| compound | symmetry | case | method | computed bandgap [eV] |
|---|---|---|---|---|
| ordered Sc0.25Ga0.25Al0.5N | P3m1, trigonal | -1.5% [0001] uniaxial strain | HSE06 hybrid DFT | 4.20 |